hexagonal La2O3 in P-3m1, Fe on La's site, in its lowest form at each charge by DD-r2SCAN (remark: not checked against measurements) -> relaxation volume at charge +2, Fermi level at the top of the valence band -1.1 Å^3, defect relaxation volume in charge state +2 at EF = E_CBM -0.1 Å^3
Cl-passivated Si(001)-2×1, reaction GeCl2(g) + Cl* → GeCl3* (insertion in a surface bond) at a surface Si atom, 2.36 nm² cell by r2SCAN+rVV10 (remark: so low a frequency is only rough) -> saddle-point imaginary-mode frequency (lower bound) 125 cm⁻¹
TiSi2 in Fddd, randomly placed Ge atoms on Si sites, 11.9 per 100 lattice sites, or 18% of the Si sites by r2SCAN on PBEsol geometries -> N(EF) 0.35 states/(eV atom)
clean amorphous InGaZnO₄ surface, reaction H2 → H* + H* (dissociative adsorption), 1.16 nm² cell by transition-state theory on rev-vdW-DF2//r2SCAN+rVV10 (remark: r2SCAN+rVV10 missed its lab check on barriers; one patch of a glass that a learned potential made) -> lg(r/s⁻¹) per vacant site for reaction from the gas phase at 100 °C and 1 Torr 2.7, lg(r/s⁻¹) per vacant site for reaction from the gas phase at 200 °C and 1 Torr 2.9, lg(r/s⁻¹) per vacant site for reaction from the gas phase at 300 °C and 1 Torr 3.0, lg(r/s⁻¹) per vacant site for reaction from the gas phase at 400 °C and 1 Torr 3.1
alpha-quartz SiO₂ in P3₂21, No. 154, N–Sn complex (N_O–Sn_Si), charge 0, C1 symmetry, local vibrational mode: the only one, mainly a stretch of Si-N, in a phonon gap by r²SCAN -> fractional contribution of the defect's nitrogen atom to the kinetic energy of the mode 0.70, fraction of the mode's kinetic energy on a Si atom 1.72 Å from the defect's N atom 0.22, vibration angle of the defect's N atom with respect to the c-axis 63 degrees
rutile GeO₂, P atom occupying a Ge lattice site (P_Ge), charge +1 by r²SCAN -> d_P–O (4 nearest O) 1.73 Å, P–O stretching force constant for the 4 nearest O neighbors 4.2 eV/Å², phosphorus–oxygen separation for the 5th to 6th closest neighbouring oxygen atoms 1.79 Å, bond-stretching force constant k between P and its 5th through 6th closest O atoms -0.9 eV/Å²
wurtzite-type AlN with beryllium substituted on 4.17% and silicon on 4.17% of the cation sites, stress-free, one quasi-random Al44Be2Si2N48 cell, single domain by LDA (remark: not checked against measurements) -> stiffness coefficient C11 398 GPa, stiffness coefficient C12 143 GPa, stiffness coefficient C13 112 GPa, stiffness coefficient C33 373 GPa, stiffness coefficient C44 117 GPa
Mo₃Al in Pm3̄n, No. 223, V_Mo–F complex, F next to 1 Al and 2 Mo by r²SCAN -> QTAIM atomic charge q(F) -0.88 e, Bader atomic volume of fluorine 9.8 Å^3